compound	space group	system	method	remark	result
2H-phase MoTe2 (P63/mmc) with 4.17% Zr-for-Mo substitution (dopant concentration 5.4×10²⁰ cm⁻³)	-	layered bulk, q = 0 dopants in a periodic supercell, cell fixed at the host r2SCAN+rVV10 lattice, dopant site mm2, spin-orbit coupling not included	r2SCAN on r2SCAN+rVV10 geometries	not checked against measurements; another form is close in energy, and other methods may prefer it; its carriers are neither clearly free nor bound; the valence band edge is ill-defined	calculated mean energy of the minority-spin impurity band in the gap (above the valence band edge) 0.18 eV; calculated bottom of the minority-spin impurity band in the gap (above the valence band edge) 0.13 eV; calculated top of the minority-spin impurity band in the gap (above the valence band edge) 0.26 eV; filling of the minority-spin impurity band in the gap 2 %; share on Zr of the minority-spin impurity band in the gap 8 %; share on Zr's neighbors of the minority-spin impurity band in the gap 8 %
the aqueous cleavage of the Zn-O bond of Zn(OH)(H2O)2-OSn(OH)3 (a cluster model of an oxide of In, Ga, Zn or Sn, such as IGZO or ITO) by oxalic acid	-	3 further explicit waters, etchant at 1 mol/L, a path on which the metal first binds the new group	LC-ωPBE-D3(BJ)/SMD//B3LYP-D4	this method missed its lab check; the change with temperature is unreliable; the metal has fewer neighbors than in many solids, so may react far more easily than its film; the metal may hold too few waters; ωB97M-V's barriers on metals are below measured ones; forms with a further bridge, which can be much lower, were left out	log10 of the Eyring rate per bond in s⁻¹ (80 °C, 1 mol/L of etchant) 10.9
Al diffusion along the Σ11 (332)[1-10] symmetric tilt grain boundary in fcc Cu	-	-	RPBE	the same calculation in r2SCAN missed its lab check; may depend on the cell's width	activation energy in the easiest direction minus the bulk's -0.60 eV; activation energy in the easiest direction minus the bulk's, plus the segregation energy -0.67 eV
(0001) face of wurtzite-structure ZnO after hydroxylation, carrying 5.6 OH bridges per nm²	-	surface Zn atom (bonded to 3 O, and to N of the adsorbate; 1.2 Å below the adsorbate-free surface's top heavy atom) beside intact adsorbed NH3, adsorbate coverage of 0.92 per nm²	r2SCAN ΔSCF on r2SCAN+rVV10 geometries	the slab has an unscreened polarization field; the slab's own field lowers the top's lines by roughly 0.2 eV against the substrate's; its calibration, in a metal, may not carry over; a bond of the surface opens	core-level Zn 2p3/2 binding energy (from the vacuum level of the adsorbate-free surface, calibrated to one measured line) 1024.50 eV
NbSi2	P6222	Ge(Nb)	optB86b-vdW on r2SCAN geometries	not checked against measurements	solution energy (against bulk Ge and bulk Nb) 4.68 eV
interstitial O near the interface of amorphous ZrO2 on amorphous Al2O3	-	5.3 Å into the amorphous ZrO2 from interface 1, bonded to 3 Zr at charge +2, bonded to 3 Zr at charge -2, Fermi level at the VBM of amorphous ZrO2, against O2 molecules	HISS	one site in one model; not checked against measurements	formation energy (charge 0) 0.11 eV
Ge(111), with one H on each top Ge atom	-	etch step (*Ge)SiBr3 + Br(g) → *Ge• + SiBr4(g) (Br• breaking the last Si-Ge back bond, from the Si side), 1.25 nm² cell	r2SCAN+rVV10	not checked against measurements; its electronic state is in doubt	desorption energy of the gaseous product 0.32 eV
β-Si3N4(0001) with 6.0 Si-H and 6.0 NH per nm²	-	one impact of a neutral 25 eV Ar atom, incident along the normal, on a line that passes 0.10 Å from H 0.6 Å above the top and 0.53 Å from N 0.2 Å below the top, slab at 0 K, at the moment of the greatest force on the projectile	r2SCAN molecular dynamics	one trajectory, not a mean	force on the projectile 17.7 eV/Å; distance from the projectile to the nearest H atom 1.82 Å; depth of the projectile (below the host's highest atom, negative above it) -1.09 Å; kinetic energy of the projectile 9.62 eV
HfZrO4	P-1	Rh(Zr), atomically ordered alloy	r2SCAN with HSE06 band edges	less sure for a partly filled d or f shell; the host's gap may be too narrow	transition level above valence band (+2/+1) 0.59 eV; transition level below conduction band (+2/+1) 4.79 eV; transition level above valence band (+1/0) 1.24 eV; transition level below conduction band (+1/0) 4.14 eV; transition level above valence band (0/-1) 1.99 eV; transition level below conduction band (0/-1) 3.39 eV
low-cristobalite SiO2(101) (single-silanol coverage: 4.9 nm⁻²)	-	band of the antisymmetric C-H stretch of CH3 bonded to Hf (2 modes per cell) at the reacting site after the step O-H* + Hf(MeCp)2Me(OMe) → O-Hf(MeCp)Me(OMe)* + MeCpH, lateral cell size 1.6 nm²	r2SCAN+rVV10	the product may have lower forms	mean length of the stretching bonds 1.097 Å; Cartesian force constant between the bond's two atoms (along the bond) 29.5 eV/Å²
amorphous In-Zn oxide (In:Zn = 1:3)	-	O atom (neighbours Zn at 1.99 Å (which has 4 O), Zn at 2.00 Å (4 O), Zn at 2.06 Å (4 O), In at 2.20 Å (4 O); 2.74 Å from the defect) at an O vacancy (charge +2; the missing O was bonded to 1 In and 3 Zn; nearest metals Zn at 2.3 Å, Zn at 2.3 Å, Zn at 2.5 Å, In at 2.5 Å and Zn at 3.1 Å)	LAK with a full core hole on r2SCAN geometries	such values missed their lab check; a learned potential made the glass; includes a lasting rearrangement of the glass	shift of the onset of the O K-edge absorption (relative to the same atom without the defect) -0.34 eV; shift of the centroid of the O K-edge absorption (relative to the same atom without the defect) 0.07 eV
polar orthorhombic (Pca21) HfO2 with La on 6.25% of the cation sites and Ta on 6.25% of the cation sites	-	(001) film under -2% biaxial strain, one quasirandom Hf28La2Ta2O64 supercell, lowest of the unconstrained polarization-reversal paths found, 32 f.u. reversed	DFT (PBEsol)	not checked against measurements	switching barrier 32.4 meV per formula unit
amorphous gallium zinc oxide with an atomic Ga:Zn ratio of 1:1	-	O atom (bonded to 3 Ga; 3.87 Å from the defect) at interstitial H (charge -1; as a hydroxyl; nearest metals Zn at 2.5 Å, Ga at 2.5 Å, Zn at 2.5 Å, Ga at 2.6 Å and Ga at 3.0 Å)	r2SCAN meta-GGA	such values missed their lab check; a learned potential made the glass; metals trap two of the electrons; includes a lasting rearrangement of the glass	quadrupole coupling C_Q of ¹⁷O 4.82 MHz; field-gradient asymmetry η 0.72
wurtzite AlN	P63mc	Hf on Al's site next to Zr on Al's site, charge 0, spin 1, about Cs symmetry, nucleus: Zr with 5 N at 2.09 to 2.79 Å, part of the defect and with the most spin	PBEsol on HSE06 geometries	hardly checked against measurements for such a metal; the ground state is unsure; much of the isotropic part may be the PAW potential's error; the isotropic part is numerically unsure by about 3 MHz; the orbital term is left out, and may be large; the isotropic part lacks core polarization	isotropic ⁹¹Zr hyperfine coupling a 9.61 MHz
the aqueous cleavage of the Si-O bond of Si-OH at a corner of the cage Si4O6, whose other corners bear H (a cluster model of SiO2) by HF	-	3 further explicit waters, etchant at 1 mol/L, associative path	r2SCAN-D4/SMD//B3LYP-D4	this method missed its lab check	Gibbs energy of the third transition state relative to the separated reactants (Si-O breaks, 25 °C) 38.4 kJ/mol
N vacancy near the interface of pseudomorphic Al0.25Ga0.75N on GaN(0001)	-	0.9 Å into the GaN from interface 2, the N face, (000-1), of GaN against Al0.25Ga0.75N, total charge +2, reaction: H in the N vacancy → the vacancy + H on a nearby anion	HSE06 hybrid DFT	one path at one site in one model; not checked against measurements	forward barrier 2.29 eV; reverse barrier 0.89 eV; reaction energy (final less initial state) 1.40 eV